ordered MnAs0.5P0.5 (space group P-6m2)
functional: r2SCAN meta-GGA
misfit strain ε on the GaAs(111) substrate (optimal simple match with symmetry preserved): 12.4 %

B20 MnSi
functional: r2SCAN meta-GGA
magnetization M: 1.01 Bohr magnetons per atom
experimental value: saturation moment per atom 0.2 μB (magnetization measurement)

TiMn2Be (space group Fm-3m)
functional: r2SCAN meta-GGA
volume per atom: 12.2 A^3/atom

FeF3 (space group R32)
functional: r2SCAN+U
formation energy per atom: -2.57 eV atom⁻¹
experimental value: FeF3 (R-3c): formation enthalpy -1042 kJ/mol (298 K)